DFT results

When an O atom (bonded to 3 Zn; 3.30 Å from the defect) at an O vacancy holding one H (charge -1; as H on metal; the missing O was bonded to 2 In and 2 Zn; nearest metals In at 2.2 Å, In at 2.2 Å, Zn at 2.5 Å, Zn at 2.9 Å and Zn at 3.0 Å) in a-InGaZnO (In:Ga:Zn = 2:1:2) is calculated with DFT-r2SCAN (remark: not checked against measurements; a learned potential made the glass; it may ionize in a larger cell; metals trap two of the electrons, and in HSE06 such forms are almost never as stable as charge +1; includes a lasting rearrangement of the glass; without the cell's charged background, about 0.2 eV higher per unit of positive charge; with the core hole its sign may differ), the initial-state oxygen 1s core-electron binding energy minus its mean value in the film without defects is -0.18 eV and the O 1s binding energy shift in the initial-state approximation, relative to the same atom without the defect is -0.28 eV.
We ran RPBE on rescaled rev-vdW-DF2 geometries on subsurface N migration toward the Si-terminated (111) surface of TiSi2 (C54) (axes a < b < c, 1.5 N atoms/nm², from its most stable site up to 2.15 Å deep to that on the surface) (remark: not checked against measurements; the clean surface is partly reconstructed) and found that its effective barrier for the overall process, ZPE not included is 0.41 eV.
When Si–H bond scission by OH⁻(aq) in the SiGe model cluster SiH(GeH3)2–H (associative pathway, 3 additional explicit waters, etchant concentration 1 mol/L) is calculated with B3LYP-D4/C-PCM (remark: this method missed its lab check), the Gibbs free energy at 25 °C of the upper point relative to the lower point (points taken from the ωB97M-V barrier) is 95.6 kJ/mol.
When (Ca, Ti)-codoped w-AlN with Ca on 16.7% and Ti on 16.7% of cation sites ((0001) monodomain film, in-plane biaxial strain -1%, a single quasi-random Al32Ca8Ti8N48 configuration) is calculated with DFT (LDA) (remark: not checked against measurements), the C11 is 294 GPa, the C12 is 147 GPa, the C13 is 124 GPa, the C33 is 251 GPa and the C44 is 77 GPa.
We ran DFT-r2SCAN on B substituting for Si at the coincidence interface of B20 CoSi(001) with Ta-terminated WC-type TaN(0001) (substitutional solute on the Si sublattice at 1.1 Å from the interfacial plane, 1.54 nm² per solute, 8:21 supercell matching, rotation 0°, in-plane strain in TaN of -0.5% and -1.5%) (remark: not checked against measurements; an idealized interface, with no sites tried inside the TaN; the host has moments that may be an artifact; the interface was relaxed in a higher electronic state) and found that its solute binding energy relative to a substitutional site in bulk CoSi, negative if bound is -0.97 eV.
We ran HSE06+rVV10 on r2SCAN+rVV10 geometries on one Ni atom adsorbed on 2% biaxially tensile-strained free-standing monolayer h-BN with a single B vacancy (remark: the same calculation in r2SCAN+rVV10 missed its lab check) and found that its adsorption energy at the most stable site, relative to the isolated atom (positive = bound) is 7.58 eV, its ETS (through-sheet penetration, free atom = 0) is -6.84 eV, its energy of the most strongly bound site measured from the adatom state on the pristine sheet is -7.25 eV and its transition-state energy for passing through the sheet, relative to an adatom on the pristine sheet is -6.52 eV.
We ran DFT-r2SCAN on Co on the Hf site in hafnium zirconate [No. 7] (spin state with total moment 3 μB for defect charge -2 and 2 μB for defect charge -3) (remark: a real capture probably passes through an excited state; the host also self-traps holes; from an extrapolated curve; such barriers missed their lab check, and real ones can be far lower) and found that its ΔEb for h⁺ capture (Marcus), initial charge state -3 is 2.32 eV.
We ran PBEsol on r2SCAN+rVV10 geometries on a free-standing (100) slab of antipolar orthorhombic (Pbca) HfO2 with 6 cation layers (hkl in the 10.0 × 5.2 × 5.0 Å cell setting, O → 2 F substitution at a coverage of 1 per 26 Å² on each surface) (remark: not checked against measurements) and found that its specific surface energy (mean of both faces, relative to the crystal and free HF and H2O at 0 K) is 0.47 J/m2, its formation energy relative to bulk monoclinic P21/c and gas-phase HF and H2O at 0 K is 171.0 meV per cation, its energy of the parent bulk crystal relative to the bulk monoclinic (P21/c) phase is 42.3 meV per cation, its substitution energy per O replaced with 2 F, relative to the clean slab, with HF as reactant and H2O as by-product (negative if exothermic) is -2.425 eV and its magnitude of the vacuum-level offset between the two faces is 0.00 eV.
We ran PBEsol on HSE06 geometries on a substitutional Te impurity in elemental silicon (charge +1, spin 1/2, about Td symmetry, nucleus: Si with 3 Si at 2.34 Å and 1 Te at 2.65 Å, with the most spin, mean of 4 alike) (remark: probably depends on the cell's size; sensitive to the k-mesh; the isotropic part lacks core polarization) and found that its Fermi-contact hyperfine coupling a for silicon-29 is -7.47 MHz and its ²⁹Si dipolar hyperfine coupling T (A∥ = a_iso + 2T) is -7.78 MHz.
We ran HSE06 (partly with r2SCAN force constants) + T-matrix and Boltzmann transport on V_N in gallium mononitride (N_defect = 1e20 cm^-3, charge state +3, free-carrier scattering omitted) (remark: the same calculation in r2SCAN missed its lab check on dopants that give free carriers; the defect's scattering is probably a little low; a lower structure may have been missed; this charge state may not be the stable one) and found that its avg. phonon-defect relaxation rate 1/τ_def (f = 1 THz) is 0.25 ns⁻¹, its avg. phonon-defect relaxation rate 1/τ_def (f = 1.5 THz) is 1.3 ns⁻¹, its avg. phonon-defect relaxation rate 1/τ_def (f = 2 THz) is 4.7 ns⁻¹, its avg. phonon-defect relaxation rate 1/τ_def (f = 3 THz) is 51 ns⁻¹, its avg. phonon-defect relaxation rate 1/τ_def (f = 4 THz) is 130 ns⁻¹ and its avg. phonon-defect relaxation rate 1/τ_def (f = 6 THz) is 85 ns⁻¹.
When the Y–O complex (Y_Al–O_N) in aluminium nitride (most stable geometry for each charge state) is calculated with DD-r2SCAN (remark: not checked against measurements), the relaxation volume for q = -1, EF at the VBM is 17.7 Å3, the trace of the relaxation volume tensor for q = -1, EF at the CBM is 10.7 Å3, the dΔE_f/dε for (001) in-plane biaxial strain (positive in tension), q = -1, εF = 0 at the VBM is -453 meV/%, the strain derivative of the defect formation energy for uniaxial stress along [100] (tensile strain positive), charge state -1, EF at the VBM, minimum over defect orientations is -170 meV/% and the formation energy change per unit tensile strain under [100] uniaxial stress, highest value over orientations, q = -1, EF at the valence band maximum is -156 meV/%.
When an interstitial Zn atom in cubic diamond (carbon) (q = -1, 1 unpaired spin, defect density 1e20 cm⁻³, RTA at 300 K without phonon-carrier scattering) is calculated with PBEsol (partly with r2SCAN force constants) + T-matrix and Boltzmann transport (remark: the same calculation in r2SCAN missed its lab check on dopants that give free carriers; leaves out scattering by the defect's spin or reorientation; from a small supercell, whose images affect the defect strongly), the upper cutoff frequency for 50% of the cumulative phonon thermal conductivity is 5.0 THz and the phonon mean free path at 50% cumulative thermal conductivity is 810 nm.
When trimethyl(pyrrolidino)silane adsorbed on amorphous SiO2 with 4.1 OH per nm² (molecular adsorbate, areal density 0.69 nm⁻²) is calculated with r2SCAN+rVV10 (remark: this method missed its lab check; one small patch, and a learned potential made the glass; the surface is metastable, as it has a lower form; at best metastable, as a reacted form is lower in r2SCAN+rVV10), the Ead (negative values indicate attraction to the surface) is -1.16 eV.
When Si-substituted GaAs (F-43m, As-site dopant fraction 6.25%, dopant concentration 1.4×10²¹ cm⁻³) (periodic neutral impurities, r2SCAN lattice of the undoped host, spin-orbit coupling neglected) is calculated with TASK on r2SCAN geometries (remark: not checked against measurements), the scattering potential of the dopant for valence band holes (product of cell volume and r.m.s. matrix element, wave vector change 0.78 Å⁻¹, 0.29 eV from the band edge) is 93 eV Å³.
We ran DFT-r2SCAN on substitutional F at the O site in amorphous InGaZnO4 quenched at 3 K/ps (remark: a learned potential made the glass; not checked against measurements) and found that its RMS deviation of the O vacancy filling reaction energy from its site average (source ½F2, q = 0 unfilled and +1 filled, electron chemical potential at the CBM) is 0.39 eV and its RMS deviation of the O vacancy filling reaction energy from its site average (source ½F2, q = +2 unfilled and +1 filled, electron chemical potential at the CBM) is 0.65 eV.
When the vacancy–Zr complex (V_Co–Zr_Co) in CaF2-type cobalt disilicide (lowest-energy structure on the migration pathway) is calculated with DFT-PBEsol (remark: a rival form or path lies close; not checked against measurements), the lowest principal value of the force dipole tensor (positive when it dilates the crystal) is 2.2 eV, the intermediate principal elastic dipole component (sign convention: positive = expansive) is 19.3 eV and the largest principal value of the elastic dipole tensor (positive for lattice expansion) is 20.5 eV.
When an O atom (bonded to 3 In and 1 Zn; 3.88 Å from the defect) at interstitial H (charge -1; as a hydroxyl; nearest metals Zn at 2.4 Å, Zn at 2.5 Å, In at 2.7 Å, Zn at 2.9 Å and Zn at 3.3 Å) in a-InGaZnO (In:Ga:Zn = 5:1:6) is calculated with LAK on r2SCAN geometries (remark: such values missed their lab check; a learned potential made the glass; it may ionize in a larger cell; metals trap two of the electrons, and in HSE06 such forms are almost never as stable as charge +1; the sign means little, as η is near 1), the nuclear quadrupole coupling constant C_Q of ¹⁷O is 3.21 MHz.
We ran r2SCAN-D4//ωB97X-D3(BJ) on gaseous BBr (name: boron monobromide) and found that its adiabatic ionization potential is 9.31 eV.
We ran DFT-HSE06 on interstitial O in amorphous In-Ga-Zn-O with an In:Ga:Zn atomic ratio of 4:1:1 (peroxide dumbbell when relaxed at charge 0, O–Zn 2.01 Å and O–In 2.21/2.65 Å at one end, O–In 2.20/2.26 Å at the other, εF at CBM, vs. ½O2) (remark: a learned potential made the glass; not checked against measurements, and a related check on crystals missed; a single hole may be bound too weakly; one site in one model; includes a lasting rearrangement of the glass) and found that its formation energy of the defect in the -1 charge state is 0.42 eV.
We ran harmonic transition-state theory on RPBE//rev-vdW-DF2 on the elementary step SiH2Cl* + * → SiHCl* + H* on NiSi2(111) with Si termination and found that its log10 k_fwd (s⁻¹) at 200 °C is 4.5, its log10 k_fwd (s⁻¹) at 300 °C is 5.8, its log10 k_fwd (s⁻¹) at 400 °C is 6.8 and its log10 of the backward rate constant in site⁻¹ s⁻¹ at 300 °C and unit coverages is 6.4.
When gaseous Pt(CO)3 (name: tricarbonylplatinum) is calculated with ωB97X-D3(BJ), the zero-point vibrational energy (ZPVE) is 0.631 eV, the lowest harmonic vibrational frequency is 56 1/cm and the highest harmonic vibrational frequency is 2214 1/cm.
We ran DFT-r2SCAN on an In atom (bonded to 5 O; 2.77 Å from the defect) at an O vacancy holding two H (charge 0; as two H on metals; the missing O was bonded to 4 In; nearest metals In at 2.1 Å, In at 2.2 Å, In at 2.6 Å, In at 2.6 Å and In at 3.5 Å) in non-crystalline In-Ga oxide of metal composition In:Ga = 2:1 (remark: such values missed their lab check, which had only other elements; a learned potential made the glass) and found that its ¹¹⁵In NQCC (C_Q) is 199 MHz and its EFG tensor asymmetry is 0.50.
We ran DFT-PBEsol on SrPdSi [No. 198] (geometry optimized at the r²SCAN level) and found that its Fermi velocity averaged over the Fermi surface is 5.16 ×10⁵ m/s.
When H2* → 2 H* on Cl-precovered Rh(111) (7.0 Cl/nm²) (surface cell area 1.01 nm²) is calculated with harmonic transition-state theory on rev-vdW-DF2 (remark: this method missed its lab check on clean surfaces' barriers), the log10 k_fwd (s⁻¹) at 200 °C is 8.9, the log10 k_fwd (s⁻¹) at 300 °C is 9.1, the log10 k_fwd (s⁻¹) at 400 °C is 9.3, the log10 of the backward rate constant in site⁻¹ s⁻¹ at 300 °C and unit coverages is 8.5 and the log10(reaction probability per collision from the gas) at 300 °C, site blocking by the layer ignored is -2.8.
We ran r2SCAN+rVV10 on 1T-SnS2 monolayer, free-standing, with one top-side S point vacancy and one Ga atom (remark: not checked against measurements) and found that its through-sheet diffusion barrier from the deepest site is 1.72 eV.
We ran ωB97M-V//ωB97X-D3(BJ) on gaseous Si(O)MeF (name: fluoro(methyl)oxosilicon) (remark: not checked against measurements) and found that its ionisation energy (vertical) is 10.96 eV, its adiabatic ionization potential is 10.41 eV, its EA_ad is 0.69 eV and its vertical electron detachment energy of the anion is 1.74 eV.
We ran r2SCAN-D4/SMD//B3LYP-D4 with 12 explicit outer waters on the reaction [Ni(H2O)6]²⁺ + C2H4NO2⁻ ⇌ [Ni(C2H4NO2)(H2O)4]⁺ + 2 H2O in aqueous solution (ligand, in any protonation state: glycinate) (remark: the same calculation in ωB97M-V/SMD missed its lab check; the method's mean absolute error on like measurements is 1.9 log units) and found that its log stability constant (log₁₀ K) at 25 °C is 9.2.
When HCl* + * → Cl* + H* on Cu(111), with * a surface site is calculated with RPBE//rev-vdW-DF2 (remark: not checked against measurements), the reaction energy for separately adsorbed reactants and products is -0.76 eV.
When hydrolysis of the Si–O bond in the SiO2 cluster model Si(OSiH3)2F-OSiH3 by H2O in aqueous solution (extra explicit H2O: 3, medium: pure water, mechanism: associative) is calculated with ωB97M-V/C-PCM//B3LYP-D4 (remark: this method missed its lab check; the change with temperature is unreliable), the log10(k_Eyring/s⁻¹) per bond at 80 °C in pure water is -0.2 and the log10(k_Eyring/s⁻¹) per bond at 160 °C in pure water is 0.3.
We ran harmonic transition-state theory on RPBE//rev-vdW-DF2 on the reaction RuCp2* → Ru(Cp)* + (Cp)* on Ru(0001) (remark: the saddle is mainly another motion than the bond's breaking; the reactant is unbound in this method, so this means little) and found that its log10 k_fwd (s⁻¹) at 200 °C is 0.2, its log10 k_fwd (s⁻¹) at 300 °C is 2.4 and its log10 k_fwd (s⁻¹) at 400 °C is 4.0.
When the P–P complex (P_Si–P_Si) in β-trisilicon tetranitride (charge -1, spin 1/2, about C1 symmetry, nucleus: N with 2 Si at 1.73 Å and 1 P at 1.76 Å, 1.76 Å from the atom with the most spin) is calculated with DFT-HSE06 (remark: this charge is never the stable one), the atomic p spin population ρp (PAW sphere) is 0.024 electrons.
When the H–C complex (H_i–C_N) in sinoite (disilicon dinitride oxide) (charge -1, spin 1/2, about C1 symmetry, nucleus: Si with 1 O at 1.64 Å, 2 N at 1.73 to 1.74 Å and 1 C at 1.77 Å, 2.21 Å from the atom with the most spin) is calculated with PBEsol on HSE06 geometries (remark: this charge is never the stable one), the local spin population from Voronoi analysis is 0.004 electrons.